I1 Sb1 Se1 in P6_3mc by r²SCAN+D3(BJ) => elastic constant C13 9.87 GPa, elastic constant C33 26.90 GPa, elastic constant C44 7.65 GPa, Poisson's ratio (Hill average) 0.278
intermetallic CaPtPd2 in P4/mmm by DFT (PBEsol) => elastic constant C13 116.6 GPa, elastic constant C33 175.4 GPa, elastic constant C44 73.71 GPa, Poisson's ratio (Hill average) 0.332, longitudinal speed of sound in a polycrystal 4.250 km/s, transverse speed of sound in a polycrystal 2.131 km/s
F6 Ge1 Sr1 in R-3m by SOGGA => elastic constant C13 37.92 GPa, elastic constant C33 141.1 GPa, elastic constant C44 26.33 GPa, Poisson's ratio (Hill average) 0.340, longitudinal speed of sound in a polycrystal 4.523 km/s, transverse speed of sound in a polycrystal 2.227 km/s
intermetallic FePt5Zn4 in P4/mmm by rVV10 => elastic constant C13 144.0 GPa, elastic constant C33 209.7 GPa, elastic constant C44 74.84 GPa, largest spin moment on one atom 3.071 μB, magnetocrystalline anisotropy (positive for an easy axis) -0.214 meV/atom, magnetocrystalline anisotropy per volume (positive for an easy axis) -2.308 MJ/m³
BaSnCl4 (barium tin chloride) in P4/mmm by DFT (PBEsol) => elastic constant C13 25.05 GPa, elastic constant C33 68.89 GPa, elastic constant C44 6.26 GPa, Poisson's ratio (Hill average) 0.366, longitudinal speed of sound in a polycrystal 3.765 km/s, transverse speed of sound in a polycrystal 1.732 km/s
Hg2Zn5S7 (mercury zinc sulfide) in R3m by r2SCAN meta-GGA => elastic constant C13 47.07 GPa, elastic constant C33 140.1 GPa, elastic constant C44 21.84 GPa, Poisson's ratio (Hill average) 0.333, longitudinal speed of sound in a polycrystal 4.463 km/s, transverse speed of sound in a polycrystal 2.231 km/s
intermetallic CaPb2 in R-3m by DFT-LDA => elastic constant C13 27.93 GPa, elastic constant C33 65.23 GPa, elastic constant C44 29.60 GPa, Poisson's ratio (Hill average) 0.266, longitudinal speed of sound in a polycrystal 2.937 km/s, transverse speed of sound in a polycrystal 1.659 km/s
TiNiGe (titanium nickel germanide) in P-6m2 by r2SCAN meta-GGA => elastic constant C13 106.7 GPa, elastic constant C33 206.6 GPa, elastic constant C44 81.82 GPa, Poisson's ratio (Hill average) 0.289, longitudinal speed of sound in a polycrystal 6.171 km/s, transverse speed of sound in a polycrystal 3.362 km/s
NpSbS in P4/nmm by DFT (PBEsol) => elastic constant C13 25.50 GPa, elastic constant C33 162.7 GPa, elastic constant C44 51.53 GPa, largest spin moment on one atom 3.409 μB, Poisson's ratio (Hill average) 0.228, longitudinal speed of sound in a polycrystal 4.021 km/s
As1 H1 Mg1 Ra1 in P3m1 by DFT (PBEsol) => elastic constant C13 23.75 GPa, elastic constant C33 42.25 GPa, elastic constant C44 32.74 GPa, Poisson's ratio (Hill average) 0.232, longitudinal speed of sound in a polycrystal 3.588 km/s, transverse speed of sound in a polycrystal 2.120 km/s
WIr2Ga in P4/mmm by DFT (PBEsol) => elastic constant C13 212.9 GPa, elastic constant C33 368.2 GPa, elastic constant C44 127.9 GPa, Poisson's ratio (Hill average) 0.301, longitudinal speed of sound in a polycrystal 5.016 km/s, transverse speed of sound in a polycrystal 2.674 km/s
MgTlAlTe4 (magnesium thallium aluminum telluride) in I-4 by DFT (PBEsol) => elastic constant C13 20.57 GPa, elastic constant C33 40.49 GPa, elastic constant C44 19.08 GPa, Poisson's ratio (Hill average) 0.276, longitudinal speed of sound in a polycrystal 2.894 km/s, transverse speed of sound in a polycrystal 1.610 km/s